chromium tetraboride (Immm, #71) ((001) plane strained biaxially by -0.8%) was studied in r²SCAN, where its longest B–X distance (X = first-shell neighbor) equals 1.838 Å and its (001) out-of-plane strain equals 0.127 %.
orthorhombic OsB2 (Pmmn) was studied in r²SCAN, where its longest B–X distance (X = first-shell neighbor) equals 1.902 Å.